Computed values

[r2SCAN+rVV10] Au₃CsTe₂ (P3̄m1): distance to the convex hull = 42 meV per atom, atomisation energy per atom = 3.25 eV atom⁻¹, mass density = 8.15 g cm⁻³, SOC-corrected formation energy = -0.350 eV atom⁻¹
[DFT (r2SCAN)] LaAg12 (I4/mmm): La 5d orbital occupancy per atom = 2.2, La 5d-band center vs. EF (occupied states) = -2.39 eV, La 4f orbital occupancy per atom = 0.1, La 4f-band center vs. EF (occupied states) = -2.20 eV, Ag 4d orbital occupancy per atom = 9.9, Ag 4d-band center vs. EF (occupied states) = -4.81 eV
[DFT (r2SCAN)] ZnMg₅ (P4/mmm): Im ε_inter at ħω = 0.5 eV = 127, Im ε_inter at ħω = 0.75 eV = 84, Im ε_inter at ħω = 1 eV = 34, Im ε_inter at ħω = 1.25 eV = 43, Im ε_inter at ħω = 1.5 eV = 21, Im ε_inter at ħω = 2 eV = 7.8
[DFT (r2SCAN)] AlZnIrTi (F4̄3m): mean Bader charge on titanium atoms = 1.42 e, mean Bader charge on iridium atoms = -3.05 e, mean Bader charge on zinc atoms = -0.22 e, mean Bader charge on aluminum atoms = 1.84 e
[DFT (r2SCAN)] Y₂SrSi₆ (P6/mmm): small-sphere absorption in water over the 400–700 nm range = 18 μm²/μm³, small-sphere absorption in water over the 700–1350 nm range = 3.5 μm²/μm³
[DFT (r2SCAN)] EuPdPb2 (Cmcm): shear modulus = 19.8 GPa, Young's modulus E = 53.2 GPa, ν = 0.34, mass density = 10.8 g cm⁻³, inverse volume compressibility = 56.4 GPa, AU = 1.4
[DFT (r2SCAN)] BeKCsH₄ (Cmcm): distance to the convex hull = 46 meV per atom, atomisation energy per atom = 2.43 eV atom⁻¹, mass density = 2.36 g cm⁻³
[DFT (r2SCAN)] SrCo3Si7 (R-3c): plasma frequency ωp = 2.49 eV, root-mean-square Fermi velocity = 3.67 ×10⁵ m/s, product of electrical resistivity ρ and carrier mean free path λ = 30.3 ×10⁻¹⁶ Ω m², minimum plasma frequency = 1.90 eV, ωp,max = 2.74 eV, ρλ product along the best axis = 25.1 ×10⁻¹⁶ Ω m²
[DFT (r2SCAN)] BaMg4Ag4 (I4/m): formation energy per atom = -0.14 eV atom⁻¹
[DFT (r2SCAN)] Ga₂Sr₃N₄ (Pnna): calculated direct band gap deformation potential ∂Eg,dir/∂ln V = -4.72 eV, inverse volume compressibility = 88.5 GPa
[DFT (r2SCAN)] Hf6NbSn2 (P-62m): compression modulus = 112 GPa
[r2SCAN+rVV10] Au₂AcKAs₂ (P3̄m1): formation energy per atom = -0.89 eV atom⁻¹
[DFT (r2SCAN)] PtTi₂C (R3̄m): DOS at EF = 0.59 per eV per atom
[DFT (r2SCAN)] Ag₂ZrHfGe₄ (P4mm): R(450 nm) = 54 %, R(550 nm) = 59 %, R(633 nm) = 61 %, R(650 nm) = 60 %
[DFT (r2SCAN)] IrTaLa (P4/nmm): average interband ε₂ between 800 and 2500 nm = 21
[DFT (r2SCAN)] YCu2As2O4Te2 (C2/m): Vzz(Y) = 3.88 ×10²¹ V/m², asymmetry parameter of the electric field gradient at Y = 0.66, Vzz(Cu) = -0.99 ×10²¹ V/m², asymmetry parameter of the electric field gradient at Cu = 0.44, modulus of the copper nuclear quadrupole coupling e²Qq/h = 5.28 MHz, highest zero-field quadrupole resonance frequency of the Cu nuclei = 2.73 MHz